Calculated properties

Q: What does ensemble Monte Carlo (on r2SCAN's valleys corrected by HSE06) give for gamma-InSe (space group No. 160)?
A: The average electron velocity over the first 50 nm at 100 kV/cm is 3.51 10⁷ cm/s and the electron vd (100 kV/cm) is 0.47 10⁷ cm/s.

Q: What does ensemble Monte Carlo (on r2SCAN's valleys corrected by HSE06) give for LiZn2GaSe4 (space group No. 121)?
A: The average electron velocity over the first 50 nm at 100 kV/cm is 2.49 10⁷ cm/s and the electron vd (100 kV/cm) is 0.95 10⁷ cm/s.

Q: What does ensemble Monte Carlo (on r2SCAN's valleys corrected by HSE06) give for AgBS2 (space group No. 122)?
A: The average electron velocity over the first 50 nm at 100 kV/cm is 1.81 10⁷ cm/s and the electron vd (100 kV/cm) is 1.62 10⁷ cm/s.

Task: estimate the ensemble Monte Carlo (on r2SCAN's valleys corrected by HSE06, with an input set by hand) result for Ag2CdSiSe3S (space group No. 8) (bands: hse06, direction: fastest, kelvin: 300, field: 100, length: 50, deformation: 1.5) (remark: with an input chosen by hand, with imaginary phonons left out).
Answer: average electron velocity over the first 50 nm at 100 kV/cm 2.73 10⁷ cm/s and Monte Carlo electron mobility along the field 660 cm2/V·s

Q: What does ensemble Monte Carlo (on r2SCAN's valleys corrected by HSE06) give for Ag2Ga2TeSe3 (space group No. 5)?
A: The average electron velocity over the first 50 nm at 100 kV/cm is 4.17 10⁷ cm/s and the electron vd (100 kV/cm) is 0.56 10⁷ cm/s.

Task: estimate the ensemble Monte Carlo (on r2SCAN's valleys corrected by HSE06) result for Cu2MgIn2S5 (space group No. 8).
Answer: average electron velocity over the first 50 nm at 100 kV/cm 2.62 10⁷ cm/s and electron vd (100 kV/cm) 1.18 10⁷ cm/s

Task: estimate the ensemble Monte Carlo (on r2SCAN's valleys corrected by HSE06) result for Hg2ZnS3 (space group No. 36).
Answer: average electron velocity over the first 50 nm at 100 kV/cm 3.32 10⁷ cm/s and electron vd (100 kV/cm) 1.15 10⁷ cm/s

Q: What does ensemble Monte Carlo (on r2SCAN's valleys corrected by HSE06, with an input set by hand) give for chalcopyrite BeSnAs2 (space group I-42d) (bands: hse06, direction: fastest, kelvin: 300, field: 100, length: 50, mass: 0.06, height: 0.43) (remark: with an input chosen by hand, with couplings borrowed from higher states)?
A: The average electron velocity over the first 50 nm at 100 kV/cm is 4.54 10⁷ cm/s and the Monte Carlo electron mobility along the field is 5400 cm2/V·s.